DFT results

a bilayer of α-In2Se3 (fourfold side up) on α-In2Se3 (fourfold side down) in AbBcA AcBbA stacking, under a vertical pressure of 0.5 GPa, sites lettered from the bottom, anions in capitals
functional: LDA
remark: not checked against measurements; a layer's own planes slip at some shifts, so it may keep its form only by symmetry
energy (enthalpy) relative to AbBcA BaCcB stacking: 140.28 meV per unit cell
distance from the top atomic plane of the lower layer to the bottom atomic plane of the upper layer: 3.606 angstrom